Calculated properties

At the PET-OMAD-S (machine-learned potential) level, La2 Y3 [R-3m, No. 166] shows an average volume per atom of 32.2 A^3/atom. According to r²SCAN, Mn_{V} in paramontroseite vanadium dioxide (1-in-8 replacement) has a near-Fermi-level density of states (DOS, window half-width ≈ 0.4 eV) of 0.357 states/eV per atom, a degree of spin polarisation around EF of 99.48 %, a M_tot per cell of 10 μB and a largest single-site spin moment (m_max) of 3.131 μB.